* FeAsS (P21/c): LDA (remark: doubtful: the k-points may have missed a band edge, or a crossing of bands) calculated lowest direct bandgap 0.856 eV [experiment: band gap = 0.78 eV]
* aluminium monoxycarbide (Al2CO) (I-42d, #122): ωB97X calculated lowest direct bandgap 8.192 eV
* Ta3W2N5 (P-6m2, #187): PBEsol C33 757.3 GPa, C44 157.9 GPa, ν_H 0.275, isotropic aggregate V_P 6.419 km/s, polycrystalline shear wave velocity 3.574 km/s, Debye temperature derived from elastic moduli 542.9 K
* AlB2PAs2 (Imm2, #44), ε_[010] = +2.4%, uniaxial: r2SCAN lowest Γ-point phonon frequency excluding acoustic modes (imaginary reported as negative) 158.8 cm^-1, orientation-averaged phonon thermal conductivity at 300 K 100.2 W/m·K, average lattice thermal conductivity of the isotopically pure crystal at 300 K 101.3 W/m·K
* SrCaPbSnO6 (Pc, #7): MACE-MPA-0 (machine-learned potential) volume 14 Å^3/atom
* Ga3BP4 (R3m, #160): r2SCAN+D3(BJ) calculated E_gap 1.0 eV
* HfV5 (P-3m1): PBEsol (remark: doubtful) ab-plane electron-phonon resistivity at 300 K 143.9 μΩ cm, c-axis ρ_e-ph at 300 K 97.76 μΩ cm, λ_ep 2.222, electron mean free path (EMFP) at 300 K 0.783 nm
* Mg2Ni3As (R-3m, #166): SCAN calculated E_gap 0.0 eV